Computed values

- hcp Fe (P63/mmc), +3% uniaxial strain along [11-20], other dimensions held: PW91 (remark: doubtful) average DOS within approximately ±0.2 eV of the Fermi level 1.335 states/eV per atom, ⟨v_F⟩ 3.416 10⁵ m/s, E(ε) − E(0) 14.52 meV per atom, uniaxial stress (+ tensile, − compressive) 13.83 GPa
- Ni2AsSb (P-6m2), +3% axial strain along [11-20] at fixed cross-section: PBE average DOS within approximately ±0.2 eV of the Fermi level 0.573 states/eV per atom, ⟨v_F⟩ 5.575 10⁵ m/s, E(ε) − E(0) 7.805 meV per atom, uniaxial stress (+ tensile, − compressive) 4.754 GPa
- TiWAl6 (C2/m): r²SCAN average DOS within approximately ±0.2 eV of the Fermi level 0.196 states/eV per atom
- FeCo2NiB4 (Pm): r²SCAN average DOS within approximately ±0.2 eV of the Fermi level 0.328 states/eV per atom, DOS spin polarization near E_F -6.59 %, largest local magnetic moment (spin contribution) 1.594 μB
- Zr6CN3 (R3), uniaxially strained by +2.25% along [0001]: MS2 average DOS within approximately ±0.2 eV of the Fermi level 0.618 states/eV per atom
- hafnium(IV) selenide (P63/mmc): revTPSS (remark: doubtful) average DOS within approximately ±0.2 eV of the Fermi level 0.173 states/eV per atom
- TiTaSiGe (Pmmm), biaxially strained by -1% in the (010) plane: WC average DOS within approximately ±0.2 eV of the Fermi level 0.457 states/eV per atom, E(ε) − E(0) 3.797 meV per atom, avg. in-plane stress (+ = tension) -4.137 GPa
- CoNiCuIn (F-43m), in the CoNiCuAl lattice: PBEsol (remark: doubtful) average DOS within approximately ±0.2 eV of the Fermi level 0.928 states/eV per atom
- Cd3B2Ge3C2 (P-6m2), at a pressure of 1.5 GPa: PBEsol average DOS within approximately ±0.2 eV of the Fermi level 0.321 states/eV per atom
- Ni3Fe (C2/m), biaxially strained by +0.5% in the (001) plane: revPBE average DOS within approximately ±0.2 eV of the Fermi level 1.257 states/eV per atom, ⟨v_F⟩ 2.494 10⁵ m/s, DOS spin polarization near E_F -74.22 %, largest local magnetic moment (spin contribution) 2.863 μB, E(ε) − E(0) 0.308 meV per atom, avg. in-plane stress (+ = tension) 0.988 GPa; vs experiment: unstrained Ni3Fe (Cu3Au type, Pm-3m): ordered moment = 2.99 μB (for Fe, ordered state)
- alpha-elemental chromium: PBE average DOS within approximately ±0.2 eV of the Fermi level 0.679 states/eV per atom, ⟨v_F⟩ 5.408 10⁵ m/s
- Co2TiAl4 (Cm), uniaxially strained by -2.25% along [001]: r²SCAN average DOS within approximately ±0.2 eV of the Fermi level 0.570 states/eV per atom, E(ε) − E(0) 3.363 meV per atom, uniaxial stress (+ tensile, − compressive) -3.461 GPa